Computed values

DFT-r2SCAN predicts that trigonal ordered Ge$_{0.25}$Si$_{0.75}$O$_2$ (No. 150) (P321 ordering, 50% unlike pairs) has an energy relative to the P3 order of 0.017 meV/atom.